We ran TASK on an O vacancy with 2 N in place of 2 O beside it near the interface of amorphous Al2O3 on β-Ga2O3(-201) (1.1 Å into the amorphous Al2O3 from interface 1) (remark: one site in one model; a metastable level in HSE06; the same calculation in HSE06 missed its lab check) and found that its (-1/-2) charge transition level above the VBM of β-Ga2O3 is 4.21 eV.